Simulation summary

| Formula | Symmetry | Case | Method | Average volume per atom [Å³/atom] |
|---|---|---|---|---|
| BaTiAs2O8 | P-3 | +4.5% biaxial strain in the (0001) plane | HSE06 | 15.4 |